Within HSE06+D3(BJ), an ultrathin sheet of GaIn5Te2Se4 (strained +3% along both in-plane axes) (remark: doubtful) is found to have an ionization energy of 6.19 eV.
Within WC, orthorhombic Ti2ZrHfGe4Si4 in C222, No. 21 (+1.5% axial strain in the [010] direction) is found to have a calculated bandgap of 0.00 eV.
Within r2SCANh, tetragonal SnHfCd2O6 in P4/m, No. 83 is found to have a calculated bandgap of 2.39 eV.
hexagonal CuTi in P-6m2, No. 187 was studied in EAM (force field) (remark: doubtful: it relaxed to a cell whose proportions differ from the given one's by over 8%), where its compression modulus equals 97 GPa.